DFT results

| formula | symmetry | theory | result |
|---|---|---|---|
| NiV3O8 | C2 | r2SCAN+U and HSE06 | elastic constant (C11) 23.6 GPa; elastic constant (C12) -0.3 GPa; elastic constant (C13) -5.6 GPa; elastic constant (C22) 8.7 GPa; elastic constant (C23) -3.6 GPa; elastic constant (C33) 9.6 GPa |
| AgAlP2Se6 | C2 | r2SCAN+rVV10 and r2SCAN | elastic constant (C44) 6.8 GPa; elastic constant (C55) 7.2 GPa; elastic constant (C66) 30.9 GPa; elastic constant (C15) 0.6 GPa; elastic constant (C25) -1.2 GPa; elastic constant (C35) -0.2 GPa |
| 3R β-CuSCN | R3m | DFT (r2SCAN) | elastic constant (C11) 58.2 GPa; elastic constant (C12) 32.8 GPa; elastic constant (C13) 35.9 GPa; elastic constant (C33) 223 GPa; elastic constant (C44) 7.4 GPa; elastic constant (C14) 1.8 GPa |
| Ba5(BO3)3Cl | C2221 | DFT (r2SCAN) | elastic constant (C11) 130 GPa; elastic constant (C12) 44.5 GPa; elastic constant (C13) 52.4 GPa; elastic constant (C22) 94.6 GPa; elastic constant (C23) 50.9 GPa; elastic constant (C33) 95.4 GPa |
| Sr3GeSe4 | Pmn21 | r2SCAN+rVV10 and r2SCAN | elastic constant (C11) 102 GPa; elastic constant (C12) 11.7 GPa; elastic constant (C13) 11.7 GPa; elastic constant (C22) 101 GPa; elastic constant (C23) 13.5 GPa; elastic constant (C33) 101 GPa |
| CsH2F3 | P212121 | DFT (r2SCAN) | elastic constant (C44) 3.4 GPa; elastic constant (C55) 4.5 GPa; elastic constant (C66) 4.2 GPa |
| SiP2S6 | R3 | r2SCAN+rVV10 and r2SCAN | elastic constant (C15) 2.0 GPa |
| KMn(CO3)F | P-6c2 | r2SCAN+U and HSE06 | elastic constant (C11) 79.0 GPa; elastic constant (C12) 39.1 GPa; elastic constant (C13) 32.4 GPa; elastic constant (C33) 105 GPa; elastic constant (C44) 16.4 GPa |